{"formula": "MgZn5O6", "sg": "P31m", "case": "(10-10) surface, 14.6 Å film", "xc": "HSE06@PBE", "ionization potential (IP) [eV]": 7.7}
{"formula": "ZrTiSi2", "sg": "Pmc21", "case": "(010) surface, 5.1 Å film", "xc": "DFT (PBE)", "remark": "doubtful: it includes the strain energy of another functional's geometry", "surface formation energy [J/m2]": 2.2}
{"formula": "La2Pd4Ga3Al3", "sg": "P6/mmm", "xc": "PET-MAD-S 1.6 (machine-learned potential)", "atomic volume [Å3/atom]": 18}
{"formula": "titanium monosilicide", "sg": "Cmmm", "case": "(1 0 0) surface, film thickness 5.5 Å", "xc": "DFT-LDA", "D(E) averaged from about 0.2 eV below to about 0.2 eV above E_F [states/eV per atom]": 0.973}
{"formula": "ordered Sn0.75Ge0.25O2", "sg": "Immm", "case": "neutral tin vacancy (V_{Sn}) (site 2 of 2), calculated in a cell of 24 atoms", "xc": "DFT (PBEsol)", "average nearest-neighbor outward relaxation at the defect site [Å]": 0.044, "maximum host-atom displacement [Å]": 0.090}
{"formula": "SrAgSF", "sg": "P4/nmm", "xc": "DFT (PBEsol)", "atomic volume [Å3/atom]": 18}
{"formula": "BaSnPCl", "sg": "R3m", "xc": "rev-vdW-DF2", "a [Å]": 4.299, "length of lattice vector c [Å]": 23.62, "D_calc [g/cc]": 4.249, "average nearest-neighbor distance [Å]": 2.943, "average layer spacing d_avg [Å]": 7.873}
{"formula": "Cd5S2Se2Te", "sg": "I-4m2", "case": "(100) surface, 8.6 Å film", "xc": "DFT (PBEsol)", "calculated smallest direct gap [eV]": 1.074}
{"formula": "Mn2Co4TlGa", "sg": "R-3m", "case": "Fe substituting for Mn, 1 in 8", "xc": "DFT (r2SCAN)", "remark": "doubtful", "D(E) averaged from about 0.4 eV below to about 0.4 eV above E_F [states/eV per atom]": 0.756, "spin polarization near E_F [%]": -36.65}
{"formula": "rock-salt germanium carbide", "sg": "Fm-3m", "case": "(0 0 1) surface, film thickness 8.7 Å", "xc": "DFT-LDA", "remark": "doubtful: it includes the strain energy of another functional's geometry", "surface formation energy [J/m2]": 1.0}
{"formula": "CaBiS2F", "sg": "P4/nmm", "xc": "PET-OMat-S+D3(BJ) (machine-learned potential)", "atomic volume [Å3/atom]": 21}
{"formula": "Na2CoAlO4", "sg": "C2/m", "xc": "DFT (PBEsol)", "average distance from Na to its 6 nearest neighbors [Å]": 2.324}
{"formula": "Ti5MoN6", "sg": "C2/m", "xc": "DFT (PBEsol)", "atomic volume [Å3/atom]": 9}
{"formula": "MgPtO2", "sg": "R-3m", "case": "(11-20) surface, film thickness 8.9 Å", "xc": "DFT (PBE)", "D(E) averaged from about 0.2 eV below to about 0.2 eV above E_F [states/eV per atom]": 1.122}
{"formula": "Ge2Sc2Se5", "sg": "P-3m1", "case": "sheet, 2 layers", "xc": "r2SCAN+rVV10", "energy of cleavage [J/m2]": 0.3}
{"formula": "BiSbSeTe2", "sg": "R3m", "case": "sheet, 1-layer", "xc": "PBE+D3(BJ)", "remark": "doubtful", "electron affinity [eV]": 4.3}
{"formula": "Mo2SSe3", "sg": "P-6m2", "case": "neutral Se vacancy (site 1 of 3), 36-atom cell, from the pure elements", "xc": "PBE+D3(BJ)", "E_form [eV]": 2.9}
{"formula": "Li2BiNbO6", "sg": "C2/m", "xc": "DFT (PBEsol)", "m_e* [m0]": 0.67}
{"formula": "zinc monoselenide", "case": "(110) film, ~8 Å thick", "xc": "revPBE", "ionization potential (IP) [eV]": 5.6}
{"formula": "BC8 germanium", "case": "substitutional silicon (Si_{Ge}), on 1 of 32 sublattice sites", "xc": "DFT (PBE)", "energy of substitution [eV]": 0.3}
{"formula": "ordered Cs0.5Rb0.5O", "sg": "Imm2", "case": "(1 0 0) surface, film thickness 10.5 Å", "xc": "DFT (PBEsol)", "electron affinity [eV]": 1.0}
{"formula": "B1 gallium mononitride", "case": "(0 0 1) surface, film thickness 12.7 Å", "xc": "DFT (r2SCAN)", "electron affinity [eV]": 4.2, "expt.": "GaN (P63mc): electron affinity = 4.11 eV (n-type)"}
{"formula": "TeSe", "sg": "P2", "case": "antimony substituting for tellurium (Sb_{Te}) (next to 2 Se), 16.7% Sb substitution", "xc": "r2SCAN+D3(BJ)", "a [Å]": 5.439, "length of lattice vector b [Å]": 4.340, "mean dopant-site bond length (CN = 2) [Å]": 2.685, "lattice volume change on a per-atom basis [%]": -3.064}
{"formula": "PbSnSSe", "sg": "R3m", "case": "(11-20) surface, film thickness 8.5 Å", "xc": "DFT (PBE)", "calculated smallest direct gap [eV]": 1.195}